First-principles data

At the r2SCAN level, B-for-Si substitution at the (110) twin boundary of MnP-structure NiSi (1.47 solute atoms/nm²) (remark: not checked against measurements) shows a segregation energy from the same sort of site in bulk NiSi (negative if bound) (most stable site) of -0.39 eV.